Computed values

Calculations on Hf-doped Al at 600 K with DFT (r2SCAN) yield a lattice volume expansion per solute atom of 7.57 Å3.

With DFT (r2SCAN), we obtain for Sc-doped Al at 650 K a lattice volume expansion per solute atom of 8.39 Å3.

Calculations on Ta in Al at 650 K with DFT (r2SCAN) yield a lattice volume expansion per solute atom of 1.89 Å3.

With DFT (r2SCAN), we obtain for Re-doped Al at 550 K a lattice volume expansion per solute atom of -6.20 Å3.

With DFT (r2SCAN), we obtain for Y-doped Al at 600 K a lattice volume expansion per solute atom of 18.1 Å3.